1. B impurity at the Σ9 (221)[1-10] symmetric tilt grain boundary in face-centered cubic Rh, minimum-energy interstitial configuration, one solute per 0.87 nm²: r2SCAN (remark: this method missed its lab check) segregation energy relative to an interstitial site in bulk Rh (negative = favorable segregation) -1.08 eV